Calculated properties

compound; space group; system; functional; remark; surface energy per unit area [J/m^2]
Li24B3As3(PO4)8; P321; (0001) surface; r²SCAN+rVV10; -; 0.11
(211) Si3 Tc5 surface; I4/mcm; -; PBEsol; -; 2.49
(10-1) F1 H2 Nd1 O2 surface; P2_1/m; -; r²SCAN+rVV10; -; 0.59
(112) kesterite Ag2FeSnS4 surface; -; -; r2SCAN; may be polar; 0.41